DFT results

When trigonal Ti₃WAl₂C₂ [P3m1, no. 156] is calculated with MACE-MPA-0 (machine-learned potential), the volume is 13.6 Å³/atom.